Simulation summary

[MS2] Y2RhAgAl4 (Amm2): electronic DOS in a window of about ±0.2 eV centered on the Fermi energy = 0.457 states/eV per atom
[hybrid DFT (HSE06)] InCu2Sb (R-3m) (remark: doubtful: it relaxed to a cell whose proportions differ from the given one's by over 8%): electronic DOS in a window of about ±0.2 eV centered on the Fermi energy = 0.307 states/eV per atom, average Fermi velocity = 11.77 10⁵ m/s, second-order elastic constant C11 = 99.00 GPa, second-order elastic constant C12 = 44.12 GPa, second-order elastic constant C13 = 36.68 GPa, second-order elastic constant C33 = 53.36 GPa
[DFT (r2SCAN)] SrLaZn2Sb2 (P-3m1), on the lattice of SrLaCu2Sb2: electronic DOS in a window of about ±0.2 eV centered on the Fermi energy = 0.524 states/eV per atom, intraband plasma frequency ω_p (isotropic average) = 3.342 eV, ħω_p,ab = 3.349 eV, bulk resistivity × MFP, directional mean = 21.31 10⁻¹⁶ Ω m², in-plane ρ_0 × λ (⊥ c) = 22.36 10⁻¹⁶ Ω m²
[DFT (PBEsol)] RhAl6Ge2 (P-62m): ρ_calc = 4.637 g/cc, nearest-neighbor distance averaged over all atoms = 2.545 Å, lattice parameter a = 6.715 Å, c-axis length = 3.761 Å, mean distance between the rhodium site and the 9 closest atoms = 2.538 Å
[DFT (PBEsol)] AuAg2Sn (I-4m2): incompressibility = 108 GPa
[DFT (LDA)] Ca6Se3O2 (C2/m), +1% biaxial strain in the (001) plane (remark: without LO-TO splitting): highest-frequency Γ mode without LO–TO splitting = 311 cm⁻¹
[DFT (PBEsol)] rutile stannic oxide (P42/mnm), -1.2% uniaxial strain parallel to [100]: E_strained − E_unstrained = 0.616 meV per atom, σ (uniaxial, tension positive) = -1.233 GPa
[mBEEF] LaAgPdIn (R3m): electronic DOS in a window of about ±0.2 eV centered on the Fermi energy = 0.724 states/eV per atom, average Fermi velocity = 4.049 10⁵ m/s
[AM05] CsSbO2 (C2/c): atomic volume = 24.2 Å^3/atom
[SCAN] K2CdGeS4 (I-4): atomic volume = 26.7 Å^3/atom
[hybrid DFT (HSE06)] ordered Si0.5Ge0.5 (P-3m1), ε_biax = -1.5% in the (0001) plane: calculated band gap E_g = 0.67 eV [lab value: Si0.5Ge0.5 (alloy, amorphous): optical gap = 1.43 eV (film, hydrogenated a-Si,Ge:H, about 50 at.% Ge, magnetron sputtered, Tauc plot)]
[DFT (PBEsol)] Cr5Al (P4/mmm) (remark: doubtful): electronic DOS in a window of about ±0.2 eV centered on the Fermi energy = 0.537 states/eV per atom, spin polarisation in the vicinity of the Fermi level = -11.81 %, max. atomic spin moment m_s = 1.409 μB
[DFT (PBEsol)] xenotime-type gadolinium orthoarsenate: ρ_calc = 6.091 g/cc, nearest-neighbor distance averaged over all atoms = 1.803 Å, lattice parameter a = 7.138 Å, c-axis length = 6.338 Å, mean distance between the arsenic site and the 4 closest atoms = 1.699 Å [lab value: a = 7.138, c = 6.353 Å (zircon)]
[DFT (PBEsol)] ordered In0.25Al0.75N (Pm), ε_biax = -1% in the (010) plane: E_strained − E_unstrained = 2.686 meV per atom, ⟨σ_∥⟩ (tension positive) = -3.636 GPa
[vdW-DF-cx] ordered Rh3As0.5P1.5 (Fmm2) (remark: doubtful: it includes the strain energy of another functional's geometry): enthalpy of mixing ΔH_mix from the P-4m2 end members Rh3P2 and Rh3As2 = -1.141 meV per atom
[hybrid DFT (HSE06)] SrIn2O4 (Pnma), +2.4% uniaxial strain along [001]: calculated smallest direct gap = 3.475 eV [lab value: unstrained SrIn2O4 (tunnel structure, Pnma): band gap = 3.6 eV]